Calculated properties

Neutral H_i in Au-Ag-Zn compound AuAg14Zn (space group Amm2) (cell size N_atoms = 32) was studied in PBEsol, where its near-Fermi-level density of states (DOS, window half-width ≈ 0.4 eV) equals 0.252 states/eV per atom.